Calculated properties

a Ga vacancy near the interface of SiO2 on the polar faces of GaN, 0.6 Å into the GaN from interface 1, the Ga face, (0001), of GaN against SiO2, at a site bonded to 3 N + 1 O
functional: DFT-HSE06
remark: one site in one model; a metastable level; a nearby site is lower; a lower state of another sort isn't counted; includes a wider rearrangement of the stack; this method missed its lab check
E(-1/-2) − E_V, with E_V of GaN: 2.04 eV
energy from the -1/-2 defect transition level up to the GaN CBM: 1.17 eV
Fermi level above the amorphous SiO2 VBM at which charge states -1 and -2 have equal formation energy: 3.07 eV
separation between the amorphous SiO2 conduction-band edge and the -1/-2 trap level, E_C − E_t: 4.40 eV

an N dangling bond (backed by two Si) with added F near the interface of Si3N4 on the polar faces of GaN, 2.7 Å into the amorphous Si3N4 from interface 1, the Ga face, (0001), of GaN against Si3N4
functional: DFT-r2SCAN
remark: one site in one model; one charge is only metastable; the glass itself may hold the carrier; a lower structure may be missing; the passivant doesn't stay bonded at the defect; the defect moves or rebonds away from this site; the same calculation in HSE06 missed its lab check
E(0/-1) − E_V, with E_V of GaN: 0.31 eV

interstitial H near the interface of Al2SiO5 on GaN(0001), 3.9 Å into the GaN from interface 1, the Ga face, (0001), of GaN against Al2SiO5, bonded to 1 N at charge +1, bonded to 3 Ga at charge -1
functional: HISS
remark: one site in one model; a metastable level in HSE06; the H stays a proton, with its electrons on the stack's own atoms; its depth differs with its charge; the same calculation in HSE06 missed its lab check
E(0/-1) − E_V, with E_V of GaN: 2.66 eV

(V_O + H) near the interface of GaN(0001) with overlying Al2O3, depth 1.1 Å in a-Al2O3 from interface 1 with the Ga face (0001) of GaN
functional: DFT-r2SCAN
remark: one site in one model; one charge is only metastable; includes a wider rearrangement of the stack; its depth differs with its charge; the same calculation in HSE06 missed its lab check
E(+1/-1) − E_V, with E_V of GaN: 2.76 eV
E(0/-1) − E_V, with E_V of GaN: 2.40 eV

vacant Al site close to the coherent, pseudomorphic Al0.25Ga0.75N/GaN(0001) interface, d = 1.0 Å into Al0.25Ga0.75N from interface 2, (000-1) N-face of GaN abutting Al0.25Ga0.75N, NN: 4 N
functional: TASK
remark: one site in one model; the defect moves or rebonds away from this site; the same calculation in HSE06 missed its lab check
E(+3/0) − E_V, with E_V of GaN: 0.11 eV